First-principles data

crystal & case & theory & remark & principal value of the isotropic elastic dipole tensor, P, for q = -1 and E_F = E_VBM (positive = expansive) [eV] \\
\hline
ZB InP & chlorine interstitial, in the lowest form on its migration path & r²SCAN & this method missed its lab check & 10.6 \\